{"compound": "CaRuBH", "space_group": "P4/nmm", "method": "DFT (r2SCAN)", "crystal density [g/cm3]": 4.31, "E_hull (compound itself excluded from the hull) [meV atom⁻¹]": 7, "energy of cohesion [eV/atom]": 4.74, "density of states at the Fermi energy [per eV per atom]": 0.26}
{"compound": "Cs2NaCrCl6", "space_group": "Fm-3m", "method": "r2SCAN+rVV10", "atomic volume [Å^3/atom]": 26.6}
{"compound": "KNaAl2O(BO3)2", "space_group": "C2", "method": "DFT (r2SCAN)", "high-frequency dielectric constant": 2.33, "min. optical phonon freq. [1/cm]": 50, "maximum zone-center phonon frequency with LO-TO splitting [1/cm]": 1414, "polar coupling factor 1/ε(∞) − 1/ε(0)": 0.281}
{"compound": "Cu3TaTeSe3", "space_group": "R3m", "method": "r2SCAN+rVV10", "computed energy band gap [eV]": 1.53}
{"compound": "Ra2CdWO6", "space_group": "Fm-3m", "method": "a calculation of effective masses (r2SCAN on HSE06's structure, without spin-orbit coupling)", "minimum eigenvalue of the hole effective-mass tensor [m0]": 1.00, "highest hole effective mass in any crystal direction [m0]": 1.00, "VB1–VB2 splitting at the VBM [eV]": 0.32, "closest approach in energy of the next band to the lowest conduction band in the vicinity of the CBM [eV]": 0.58, "minimum VB1–VB2 splitting over states near the VBM [eV]": 0.00}
{"compound": "CaIr2Si2", "space_group": "I4/mmm", "method": "DFT (PBE)", "net magnetic moment μ [μB/atom]": 0.00}
{"compound": "CsTlSe", "space_group": "P63mc", "method": "DFT (r2SCAN)", "crystal density [g/cm3]": 5.66, "E_hull (compound itself excluded from the hull) [meV atom⁻¹]": 57, "energy of cohesion [eV/atom]": 2.64}
{"compound": "EuTaN2", "space_group": "R-3m", "method": "DFT (r2SCAN)", "crystal density [g/cm3]": 11.74, "E_hull (compound itself excluded from the hull) [meV atom⁻¹]": 26, "energy of cohesion [eV/atom]": 6.31, "density of states at the Fermi energy [per eV per atom]": 0.47}